Within RPBE ΔSCF on r²SCAN+rVV10 geometries, a surface Ti atom (bonded to 8 Si, and to Br of the adsorbate; 0.1 Å above the adsorbate-free surface's top heavy atom; one of 2 alike) beside reacted Br2 (split into 2 × Br (on Ti)) on clean C54 TiSi2(001) surface (coverage 0.64 per nm²) (remark: its lab check passed, but had no case like this; the thin slab distorts; the surface is metastable, as it has a lower form; other products may be lower) is found to have a Ti 2p3/2 binding energy shift relative to the substrate peak of 0.82 eV.